DFT results

at 1064 nm, r²SCAN carried to HSE06's gap by Miller's rule gives MgS$_2$Zn [Pna2$_1$] (wavelength: 1064) a highest phase-matchable effective SHG coefficient at 1064 nm of 0.00 pm/V, a NLO FOM d²/n³ (phase-matched, 1064 nm) of 0.00 pm²/V², a powder SHG coefficient at 1064 nm of 1.91 pm/V and a largest second-harmonic d coefficient for all-parallel polarisations at a fundamental wavelength of 1064 nm of 3.48 pm/V.